Simulation summary

Rb16CuHg7F32(010) surface (space group Pmmm) | r2SCAN | surface formation energy: 0.24 J/m²
Sr2CaWO6 (space group I4/m) | G₀W₀@r²SCAN (with r²SCAN's spin-orbit coupling added) | calculated lowest direct G₀W₀ quasiparticle gap including SOC: 5.15 eV | calculated G₀W₀+SOC gap difference Eg(direct) − Eg(fundamental): 0.05 eV
MgCdSe2 (space group Pna2_1) | r²SCAN+rVV10 | D_calc: 4.51 g/cm^3 | E_compound − E_competing phases: 9 meV per atom | crystal binding energy relative to isolated atoms: 3.22 eV atom⁻¹
Cu32Hg15MnO64 (space group I-4) | r²SCAN+U (remark: the magnetic order is undecided) | magnetic moment per atom: 0.04 Bohr magnetons per atom
LuMoO4 (space group P2/c), no spin | r²SCAN+rVV10 | D_calc: 8.05 g/cm^3 | crystal binding energy relative to isolated atoms: 6.56 eV atom⁻¹ | total DOS at the Fermi energy: 0.462 per eV per atom
lanthanum stannate (space group Fd-3m) | r²SCANh | calculated lowest direct bandgap: 4.41 eV | calculated band-gap energy (incl. SOC): 4.40 eV | D_calc: 6.80 g/cm^3 | E_compound − E_competing phases: -121 meV per atom; vs measured: band gap = 4.5 eV (pyrochlore), optical gap = 3.93 eV (cubic, hydrothermal powder, 13 nm crystallites, from absorption edge, UV-vis diffuse reflectance)
BaRh2Si9 (space group C2/c) | r2SCAN | V/N: 17.3 Å³/atom
P4O9 (space group R-3c), (10-14) surface | r²SCAN+rVV10 | surface formation energy: 0.20 J/m²
cadmium diarsenide (space group I4_122) | r²SCAN+rVV10 | crystal elongation from the Wulff construction: 1.149 | particle flatness (Wulff model): 1 | area-averaged γ of the equilibrium crystal shape (ECS): 0.67 J/m² | formation energy E_f of 5 nm NPs: 0.000 eV atom⁻¹ | equilibrium crystal shape (ECS) sphericity Ψ: 0.95
chalcopyrite MgSiAs2 (space group I-42d), (102) surface | r2SCAN | r2SCAN molecular adsorption energy of CH4: -0.16 eV
HfTiNbC3 (space group Imm2) | r2SCAN | rigidity modulus: 204 GPa | Young modulus: 490 GPa
BaPdBi(10-11) surface (space group P-6m2) | r2SCAN | surface formation energy: 0.59 J/m²
Sr2Mg16Ga (space group R3m) | r2SCAN | D_calc: 2.20 g/cm^3 | E_compound − E_competing phases: 30 meV per atom | crystal binding energy relative to isolated atoms: 1.84 eV atom⁻¹ | total DOS at the Fermi energy: 0.43 per eV per atom
Ac2CdTl (space group Fm-3m) | r2SCAN | max. atomic moment: 0.15 μ_B | μ0M: 0.07 T | abs(P(EF)): 27 % | energy gain of the FM state over the most stable alternative spin configuration: 8 meV per magnetic atom
La5B2N6 (space group C2/m), (311) surface | RPBE | adsorption energy of atomic oxygen at the GGA-RPBE level: -2.275 eV
Ca3Pd2Ga9 (space group Immm), (001) surface | r2SCAN | work function: 3.38 eV
Mg2GeSiN4 (space group I-4) | r2SCAN | heat of formation: -1.02 eV atom⁻¹
Nb4WSi3 (space group I4/mcm) | r2SCAN | V/N: 15.6 Å³/atom
ZnTeO4 (space group P2_1/c) | r2SCAN | D_calc: 6.30 g/cm^3 | E_compound − E_competing phases: -23 meV per atom | crystal binding energy relative to isolated atoms: 3.77 eV atom⁻¹
TbNi2Sb2(112) surface (space group P4/nmm), without spin polarization | r2SCAN | work function: 4.20 eV
MgTi3N4 (space group Cmmm) | r2SCAN | crystal elongation from the Wulff construction: 1 | particle flatness (Wulff model): 1.022 | area-averaged γ of the equilibrium crystal shape (ECS): 1.39 J/m² | formation energy E_f of 5 nm NPs: -1.646 eV atom⁻¹ | equilibrium crystal shape (ECS) sphericity Ψ: 0.81
Ga3AlP4 (space group P-43m) | r2SCAN | rigidity modulus: 56 GPa | Young modulus: 139 GPa
Zr2HgIn3(151) surface (space group Cmmm) | r2SCAN | surface formation energy: 1.15 J/m²
Pr2NdSi2(100) surface (space group P4/mbm) | r2SCAN | work function: 2.77 eV